Computed values

ScAlN2 [P4/mmm] ((100) in-plane biaxial strain of +1.6%) was studied in HSE06, where its calculated E_gap equals 1.78 eV. Hg2TeS [R-3m] was studied in HSE06, where its calculated E_gap equals 0.00 eV. Within HSE06@PBE, wurtzite AlP [P63mc] is found to have a calculated E_gap of 2.67 eV. In experiments on AlP (phase not stated), the band gap is 2.45 eV (approximate). rutile TiO2 [P42/mnm] (at the lattice parameters of VO2) was studied in PBE, where its calculated E_gap equals 1.93 eV. Measurements on unstrained TiO2 (rutile, P42/mnm) find a band gap of 3.05 eV (crystalline).